## In2GaAs2Sb in Imm2, orthorhombic
MACE-MPA-0 (machine-learned potential) results
mean atomic volume: 29.8 Å³/atom

## wurtzite CdS in P63mc, hexagonal, biaxially strained by -1.2% in the (11-20) plane
PBEsol results
remark: doubtful
mean electronic dielectric constant ε∞: 6.248
long-wavelength refractive index n∞ averaged over polarisation directions: 2.500
experimental value: unstrained CdS (P63mc): electronic permittivity = 5.24; unstrained CdS (greenockite, P63mc): refractive index = 2.5

## ordered In0.75Ga0.25Se in P3m1, trigonal
PBE+D3(BJ) results
stiffness matrix element C33: 35.13 GPa
stiffness matrix element C44: 10.47 GPa
Poisson's ratio from the Hill-averaged bulk and shear moduli: 0.258

## ordered Ta0.25Nb0.75As0.5P0.5 in Cm, monoclinic, biaxially strained by +1.5% in the (010) plane
PET-OMat-S (machine-learned potential) results
strain energy Es: 6.159 meV/atom
average in-plane stress (σxx + σyy)/2 (tensile > 0): 3.804 GPa